Simulation summary

According to r²SCAN, U2Re2C3 (space group C2/m) (no spin) has a density of 16.05 g/cm³, a cohesive energy of 7.21 eV/atom and a states at Fermi level of 0.731 per eV per atom.

According to r²SCAN, Ag2 Li1 S4 Sb1 (space group Pmn21, #31) has a density of 4.17 g/cm³, an energy above competing phases of 8 meV/atom and a cohesive energy of 3.16 eV/atom.

At the r²SCAN level, Br1 Cl5 Cs2 Sn1 (space group I4mm, #107) shows a density of 3.60 g/cm³, an energy above competing phases of 3 meV/atom and a cohesive energy of 3.12 eV/atom.

At the r2SCAN+rVV10 level, Al9Sb5Te6 (space group Pmm2) shows a density of 4.08 g/cm³, an energy above competing phases of 37 meV/atom and a cohesive energy of 3.48 eV/atom.

At the r²SCAN level, lithium zinc gallium oxide (LiZn2GaO4) (space group I-42m, #121) shows a density of 5.00 g/cm³, an energy above competing phases of 13 meV/atom and a cohesive energy of 4.25 eV/atom.

At the r2SCAN+U level, Cu4Pt3O8 (space group R-3m) shows a density of 8.57 g/cm³ and an energy above competing phases of 189 meV/atom.

According to r2SCAN+rVV10, Na2ThBr6 (space group Pnnm) has a density of 4.24 g/cm³, an energy above competing phases of 22 meV/atom and a cohesive energy of 3.82 eV/atom.

At the r2SCAN+rVV10 level, Nb2O3F3 (space group P-3m1) shows a density of 3.57 g/cm³, an energy above competing phases of 40 meV/atom, a cohesive energy of 6.20 eV/atom and a states at Fermi level of 0.24 per eV per atom.

According to r²SCAN, Ta3Mo5C4N4 (space group Pmm2) has a density of 11.16 g/cm³, an energy above competing phases of 20 meV/atom, a cohesive energy of 7.01 eV/atom and a states at Fermi level of 0.14 per eV per atom.

According to r²SCAN, the Ca-La-Ir compound Ca4LaIr (space group I4/m, #87) has a density of 3.60 g/cm³, an energy above competing phases of -1 meV/atom, a cohesive energy of 3.53 eV/atom and a states at Fermi level of 0.70 per eV per atom.

According to r²SCAN, Ac2 Bi4 Sb2 Sc3 Th1 (space group C2/m, #12) has a density of 8.20 g/cm³, an energy above competing phases of 59 meV/atom, a cohesive energy of 4.30 eV/atom and a states at Fermi level of 0.25 per eV per atom.

According to r2SCAN+rVV10, bismuth tin telluride (BiSnTe) (space group P-3m1, #164) has a density of 7.47 g/cm³, an energy above competing phases of 38 meV/atom, a cohesive energy of 2.99 eV/atom and a states at Fermi level of 0.14 per eV per atom.

According to r²SCAN, nickel germanide (NiGe) (space group Cmcm, #63) has a density of 8.39 g/cm³, an energy above competing phases of 180 meV/atom, a cohesive energy of 4.35 eV/atom and a states at Fermi level of 0.43 per eV per atom.

According to r2SCAN+rVV10, thulium silver antimonide (Tm3Ag3Sb4) (space group I-43d, #220) has a density of 9.35 g/cm³ and an energy above competing phases of 129 meV/atom.

According to r2SCAN+U, gallium rhodium molybdenum oxide (GaRhMo3O8) (space group Cc, #9) has a density of 6.48 g/cm³ and an energy above competing phases of 178 meV/atom.

At the r2SCAN+rVV10 level, As1 O3 Y1 (space group P21/c, #14) shows a density of 5.35 g/cm³, an energy above competing phases of -3 meV/atom and a cohesive energy of 5.91 eV/atom.